Simulation summary

Within DD-r2SCANH with spin-orbit coupling, Zn₅S₃F₄ (P4̄m2) is found to have a smallest vertical gap relative to the band gap Eg, both from DD-r2SCANH of 0.00 eV.
Within DFT (r2SCAN), Si2PNCl2 (P3) is found to have an incompressibility of 10 GPa.
The (2 2 1) facet of Zr₂N (P4₂/mnm) was studied in DFT (r2SCAN), where its surface energy equals 2.23 J m⁻².
Within r2SCAN+rVV10, the (0 1 0) facet of ReSbSiO₈ (C222₁) is found to have an ionization potential (semilocal DFT) of 8.33 eV and an EA (semi-local DFT) of 5.40 eV.